Calculated properties

Compound; Space group; Case; Theory; Remark; Result
interstitial O near the interface of amorphous Al2O3 on amorphous InGa3Zn2O8; -; 3.6 Å into the amorphous Al2O3 from interface 1, bonded to 1 Al + 1 O at charge +1, bonded to 4 Al at charge -2, Fermi level at the VBM of amorphous InGa3Zn2O8, against O2 molecules; HISS; "one site in one model; not checked against measurements"; "ΔEf, charge state +1 -0.47 eV; ΔEf, charge state 0 1.05 eV; ΔEf, charge state -1 3.91 eV; ΔEf, charge state -2 6.52 eV"
Rh(CH2CHCHCH2)Cp adsorbed on Rh(111) precovered with 5.7 NH per nm²; -; 1.57 nm² surface supercell; r2SCAN+rVV10//rev-vdW-DF2; "the same calculation in rev-vdW-DF2 missed its lab check on clean surfaces; the slab's lower magnetic state isn't used"; "formation energy (against Rh(CH2CHCHCH2)Cp(g)) -1.47 eV; change in adsorption energy relative to the clean surface (positive = weaker binding) 1.82 eV"
interstitial oxygen near the interface between amorphous HfO₂ and the underlying amorphous InGaZnO₄; -; 3.8 Å into the amorphous HfO2 from interface 1, bonded to 3 Hf at charge +2, bonded to 1 Ga + 2 Hf + 1 In at charge -2, Fermi level at the VBM of amorphous InGaZnO4, against O2 molecules; HISS; "one site in one model; the defect moves or rebonds away from this site; not checked against measurements"; "ΔEf, charge state +1 -1.25 eV; ΔEf, charge state 0 0.57 eV; ΔEf, charge state -1 4.16 eV"
adsorbed CCHC(O)O on Pt(111); -; -; r2SCAN+rVV10//rev-vdW-DF2; the same calculation in rev-vdW-DF2 missed its lab check; formation energy w.r.t. CH₄(g) + H₂O(g) + H₂(g) 4.80 eV
Ni(CH2CHCH2)Cp adsorbed on Ni/Si-terminated NiSi(111) precovered with 2.6 H per nm²; -; 1.16 nm² surface supercell; RPBE//rev-vdW-DF2; the same calculation in rev-vdW-DF2 missed its lab check on clean surfaces; "formation energy relative to gaseous Ni(CH2CHCH2)Cp 0.11 eV; change in adsorption energy relative to the clean surface (positive = weaker binding) 0.68 eV"
H adatom on the Mo(321) surface with an initial I areal density of 6.3 nm⁻²; -; 1.11 nm² surface supercell; optB88-vdW//rev-vdW-DF2; the same calculation in rev-vdW-DF2 missed its lab check on clean surfaces; "formation energy with H₂(g) as the reference state -0.56 eV; change in adsorption energy relative to the clean surface (positive = weaker binding) 0.20 eV"
interstitial oxygen near the interface between amorphous HfO₂ and the underlying amorphous Al₂O₃; -; on the a-Al₂O₃ side, 5.1 Å from interface 2, bonds: 2 O at charge +2, 3 Al at charge -2, Fermi level at the valence band maximum of a-HfO₂, chemical potential from O₂ molecules; r2SCAN; "one site in one model; includes a wider rearrangement of the stack; the defect moves or rebonds away from this site; not converged with the cell's size; not checked against measurements"; ΔEf, charge state -2 1.89 eV
adsorbed CHCHCC on Ir(100); -; -; RPBE//rev-vdW-DF2; the same calculation in rev-vdW-DF2 missed its lab check; E_form using CH₄ gas and H₂ gas as references 5.03 eV
near-interface oxygen vacancy in a-HfO₂/a-In₂O₃; -; 1.0 Å deep in a-HfO₂ from interface 1, bonded to 3 Hf and 1 In, for EF at the valence band edge of a-In₂O₃ and O₂ molecules as the reservoir; HISS; "one site in one model; not converged with the cell's size; not checked against measurements"; ΔEf, charge state +1 1.76 eV
CH₃O adsorbed on Ru(101̄5) precovered with 2,4-dimethylpentadienyl at 1.2 per nm²; -; 1.69 nm² cell, dmpd: 2,4-dimethylpentadienyl; RPBE//rev-vdW-DF2; the same calculation in rev-vdW-DF2 missed its lab check on clean surfaces; formation energy w.r.t. CH₄(g) + H₂O(g) + H₂(g) 0.84 eV
O_i in low-density a-InGaZnO₄ (ρ = 5.53 g/cm³); -; at a site where it rests at charge 0 as a peroxide ion, with O bonded to Zn at 2.06 Å, Ga at 2.28 Å, In at 2.38 Å, and O bonded to Zn at 2.01 Å, In at 2.19 Å, Fermi level at the conduction band minimum, against ½O2; HSE06 (relaxed in HSE06); "a learned potential made the glass; not checked against measurements, and a related check on crystals missed; one site in one model"; "ΔEf (charge 0) 0.79 eV; ΔEf (charge -1) -0.06 eV; ΔEf (charge -2) -1.03 eV"
SiBr₃ on the Sc/Si-terminated ScSi(010) surface (c < a < b setting); -; -; RPBE//rev-vdW-DF2; the same calculation in rev-vdW-DF2 missed its lab check; formation energy w.r.t. HBr(g) + SiH₄(g) + H₂(g) -3.77 eV
interstitial Si near the interface of Si4O5N2 on Si(001); -; 0.3 Å into the amorphous Si4O5N2 from interface 1, bonded to 1 N + 3 Si at charge +2, bonded to 1 O + 2 Si at charge -2, Fermi level at the VBM of Si, against Si; r2SCAN; "one site in one model; not checked against measurements"; ΔEf, charge state 0 0.69 eV
interstitial O₂ molecule in amorphous In-Ga-Zn oxide (In:Ga:Zn = 2:1:1); -; for EF at the CB minimum and a reservoir of O₂ gas, at the edge of a void where it settles at charge 0 as triplet O₂ with a 2.56 Å O–In bond, the remaining O having zero metal coordination; HSE06 (relaxed in HSE06); "a learned potential made the glass; not checked against measurements, and a related check on crystals missed; without dispersion; one site in one model"; "ΔEf (charge 0) 1.05 eV; ΔEf (charge -1) 0.26 eV; ΔEf (charge -2) -0.29 eV"
Al(N(CH3)2)(hfac) adsorbed on Al/Cu-terminated θ-CuAl2(101); -; hfac: hexafluoroacetylacetonate; rev-vdW-DF2; this method missed its lab check; E_f relative to solid Al and gas-phase CH₄, NH₃, H₂O, HF and H₂ molecules 7.31 eV
interstitial H near the Si(111)/SiO₂ interface; -; a-SiO₂ at 2.0 Å from interface 1, q = +1 with 1 bonded O, q = -1 with 1 bonded Si, Fermi level at EV(Si), against gas-phase H₂ molecules; HISS; "one site in one model; its depth differs with its charge; not checked against measurements"; ΔEf, charge state -1 2.41 eV
atomic H coadsorbed with a pre-existing I adlayer (2.9 atoms nm⁻²) on Al-terminated Al₃Ta(110); -; 1.4 nm² surface supercell; rev-vdW-DF2; this method missed its lab check on clean surfaces; "formation energy with H₂(g) as the reference state -0.30 eV; change in adsorption energy relative to the clean surface (positive = weaker binding) -0.36 eV"
platinum dialuminide; Fm3̄m, no. 225; neutral Al vacancy (V_Al); PBEsol on r2SCAN geometries; not checked against measurements; formation energy referenced to bulk Al 2.51 eV
Ti(HN(CH3)2)(N(CH3)2)Cp(NH) adsorbed on N/Ti-terminated TiN(100); -; -; r2SCAN+rVV10//rev-vdW-DF2; "the same calculation in rev-vdW-DF2 missed its lab check; some starts fell apart, so it may be short-lived"; formation energy ΔEf with respect to solid titanium and gaseous CH₄, NH₃ and H₂ 6.52 eV
atomic H adsorbed on Si-terminated TaSi2(10-12) precovered with 7.9 Br per nm²; -; 1.53 nm² cell; optB88-vdW//rev-vdW-DF2; "the same calculation in rev-vdW-DF2 missed its lab check on clean surfaces; the surface itself rearranges; the layer has a lower arrangement that the search missed; may include a further rebuilding of the surface"; "formation energy with H₂(g) as the reference state -0.18 eV; change in adsorption energy relative to the clean surface (positive = weaker binding) 0.15 eV"
an O vacancy in amorphous Al-Sn-Zn oxide (Al:Sn:Zn = 1:2:4); -; mean over 3 sites with 2 Sn + 1 Zn around the O site, Fermi level at the conduction band minimum, against ½O2; HSE06; "a learned potential made the glass; not checked against measurements"; ΔEf (charge 0) 3.13 eV
interstitial O in amorphous In-Ga oxide (In:Ga = 3:1); -; at a site where it rests at charge 0 as a peroxide ion, with O bonded to In at 2.09 Å, In at 2.23 Å, and O bonded to In at 2.20 Å, In at 2.22 Å, Fermi level at the conduction band minimum, against ½O2; r2SCAN; "a learned potential made the glass; not checked against measurements, and a related check on crystals missed; one site in one model"; ΔEf (charge -2) -0.11 eV
O on tetragonal WSi₂(112), Si-terminated and precovered with 12.1 O adatoms/nm²; -; 1.24 nm² surface supercell; r2SCAN+rVV10//rev-vdW-DF2; "the same calculation in rev-vdW-DF2 missed its lab check on clean surfaces; the surface itself rearranges; the layer rearranges into a higher form than its reference, and a lower one may exist; may include a further rebuilding of the surface"; "E_form using H₂O gas and H₂ gas as references -1.16 eV; change in adsorption energy relative to the clean surface (positive = weaker binding) -0.09 eV"
near-interfacial B atom occupying one Si site in a stack of SiO₂ on the polar planes of 4H-SiC; -; 1.5 Å into the 4H-SiC from interface 2, the C face, (000-1), of 4H-SiC against SiO2, at a site bonded to 4 C, Fermi level at the VBM of 4H-SiC, against α-rhombohedral B and Si; r2SCAN; "one site in one model; not checked against measurements"; "ΔEf, charge state +1 1.88 eV; ΔEf, charge state 0 2.22 eV; ΔEf, charge state -1 2.86 eV"